Simulation summary

Hf2ZrTiO8 [I-42m] by PET-OMat-S (machine-learned potential) (remark: doubtful: the cell and its end members may not have kept one structure) → Hf3ZrO8–ZrTi3O8 mixing energy (I-42m endmembers as reference) -26.51 meV/atom